Computed values

r²SCAN+SOC predicts that Lu2AgAsSe2 in I-4m2, tetragonal has a cell volume per atom of 29.9 Å^3/atom.
r²SCAN+D3(BJ) predicts that VTeCl in C2/m, monoclinic has a lowest zone-center optical phonon frequency (negative if imaginary) of 85.74 cm⁻¹.
GLLB-SC predicts that HgPb2S2Se in P-3m1, trigonal has a computed band gap of 0.70 eV.
PBEsol+D4 gives NaRbTeI6 in P312, trigonal a cell volume per atom of 43.6 Å^3/atom.
PBEsol predicts that Mg2SrAs2O8 in R-3, rhombohedral (remark: doubtful: two programs disagree under PBEsol) has a static εr of 25.7.
r²SCAN predicts that ScCdNi4 in F-43m (+1% uniaxial strain along [001]) has a mean density of states in a window of roughly ±0.2 eV centred on EF of 0.627 states/eV per atom, an E(ε) − E(0) of 0.691 meV atom⁻¹ and an applied uniaxial stress (σ > 0 for tension) of 1.669 GPa.
r²SCAN+D3(BJ)-ATM gives intermetallic Sc2AgAl in Cmcm, orthorhombic a mean density of states in a window of roughly ±0.2 eV centred on EF of 0.627 states/eV per atom.
r²SCAN predicts that Ni3PdSi8 (nickel palladium silicide) in Pm-3m, cubic has a formation enthalpy of -0.28 eV atom⁻¹.
rVV10 gives TaHf3Se6Te2 in P2/m, monoclinic a lowest zone-center optical phonon frequency (negative if imaginary) of 20.66 cm⁻¹.
Experimentally, PbSb2O6 (rosiaite) has a refractive index of 2.092 (at 589 nm, in the basal plane). r²SCAN gives PbSb2O6 in C2/m a lowest zone-center optical phonon frequency (negative if imaginary) of 40.30 cm⁻¹, a mean electronic dielectric constant ε∞ of 4.234 and a zero-frequency electronic refractive index (directional average) of 2.058.
Experimentally, unstrained Au (Fm-3m) has a plasma energy of 8.9 eV (Drude fit with constant interband permittivity). revTPSS predicts that Au in Fm-3m (+3% uniaxial strain along [110], other dimensions held) has a mean density of states in a window of roughly ±0.2 eV centred on EF of 0.290 states/eV per atom, an average Fermi velocity of 13.36 10⁵ m/s, an unscreened plasma energy averaged over polarisation directions of 8.740 eV and a ρ × λ (directional average) of 8.729 10⁻¹⁶ Ω m².
PBEsol gives arsenopyrite-type FeAsTe (-3% uniaxial strain along [010]) an E(ε) − E(0) of 15.46 meV atom⁻¹ and an applied uniaxial stress (σ > 0 for tension) of -9.680 GPa.
r²SCAN gives MgCd2Zn2Te5 (magnesium cadmium zinc telluride) in I-4m2, tetragonal a density of 5.252 g/cm³, an average distance from each atom to its closest neighbor of 2.737 angstrom, a lattice constant a of 4.488 angstrom, a lattice constant c of 31.95 angstrom and a Zn-site bond length averaged over the 4 nearest neighbours of 2.677 angstrom.
HISS gives CaPdSn in P4/nmm a mean density of states in a window of roughly ±0.2 eV centred on EF of 0.484 states/eV per atom.
GLLB-SC gives Cs2MgH4 in I4/mmm (+1.6% uniaxial strain along [100], other dimensions held) a computed band gap of 6.32 eV.
r²SCAN+SOC gives Ta2Nb3 in Fmmm a mean density of states in a window of roughly ±0.2 eV centred on EF of 1.388 states/eV per atom.